DFT results

Crystal & Symmetry & Theory & Result \\
\hline
Ta₂TiNb₃ & R3̄m, No. 166 & HSE06 & DOS within ~0.2 eV of E_F 0.769 states/eV per atom; polycrystalline shear modulus in the Voigt-Reuss-Hill approximation 61.94 GPa; VRH-averaged elastic modulus E 167.1 GPa; elastic constant C11 286.1 GPa; elastic constant C12 163.4 GPa; elastic constant C13 126.1 GPa \\
CaCo₂Ge₂ & I4/mmm, No. 139 & LDA+U & DOS within ~0.2 eV of E_F 0.442 states/eV per atom \\